First-principles data

Crystal & Case & Theory & Remark & Ground-state QTAIM charge of Hf [e] & Hf Bader charge (core-hole state, incl. hole charge) [e] \\
\hline
amorphous HfO$_2$ with 6.7 F atoms/nm² & surface Hf atom (bonded to 4 O and 2 F, and to O of the adsorbate; 3.3 Å below the adsorbate-free surface's top heavy atom) beside intact adsorbed H2O2, 0.84 nm⁻² coverage & r²SCAN on r²SCAN+rVV10 geometries & one small patch, and a learned potential made the glass; the surface is metastable, as it has a lower form; a bond of the surface opens & 2.68 & 2.84 \\